r2SCAN+SOC gives CdPtSn$_2$O$_6$ (cadmium platinum tin oxide) (space group No. 65) (+0.75% uniaxial strain parallel to [001]) a density of states within about 0.2 eV of the Fermi level of 0.067 states/eV per atom.

r2SCAN+SOC predicts that HfV$_3$P$_2$ (hafnium vanadium phosphide) (space group No. 107) (-1.5% equibiaxial strain in (110)) has a density of states within about 0.2 eV of the Fermi level of 0.694 states/eV per atom, an energy relative to the unstrained cell of 9.519 meV/atom and a mean in-plane stress, positive in tension of -7.540 GPa.